{"formula": "N adatom on the mixed Al/Rh-terminated RhAl(110) surface", "case": "5.3 N/nm² adlayer (4 per cell), weakest-bound atom in its most stable position, in the presence of the other adatoms", "xc": "rev-vdW-DF2", "remark": "metastable, as a structure with two adatoms bonded lies lower", "N vib. freq. (fixed host, min. of 3 modes) [1/cm]": 427, "vibrational wavenumber of N in the frozen host (intermediate mode of three) [1/cm]": 490, "N vibrational frequency (highest of three modes, frozen lattice) [1/cm]": 585}